According to PBE+D3(BJ), a 2D sheet of ordered Hf$_{0.8}$Zr$_{0.2}$S$_2$ [C2/m, No. 12] (layer count 1) has an enthalpy of formation of -1.61 eV atom⁻¹.

At the PBE+D3(BJ) level, a 2D sheet of Zr$_2$TiSSe$_5$ [Cm, No. 8] (layer count 1) shows an enthalpy of formation of -1.19 eV atom⁻¹.

At the r2SCAN level, a 2D sheet of Sn$_2$ScBiSb$_2$Te$_8$ (remark: doubtful: it includes the strain energy of another functional's geometry) shows an enthalpy of formation of -0.40 eV atom⁻¹.

At the PBEsol level, ordered Mg$_{0.25}$Cd$_{0.25}$Zn$_{0.5}$O [Cm, No. 8] shows an enthalpy of formation of -1.65 eV atom⁻¹.